With r2SCAN+SOC, we obtain for Ni<sub>2</sub>FeS<sub>4</sub> [C2/m] (remark: doubtful) a total magnetic moment per atom of 0.3 μB per atom.